Simulation summary

compound  system  functional  remark  formation energy relative to 0.75 perovskite BaTiO<sub>3</sub> + 0.25 perovskite CaZrO<sub>3</sub> [meV per formula unit]
8-formula-unit BaTiO<sub>3</sub> perovskite supercell with 2 Ca substituted for Ba and 2 Zr for Ti  quasi-random site occupation (one cell), zero-stress geometry  DFT (PBEsol)  not checked against measurements  117.8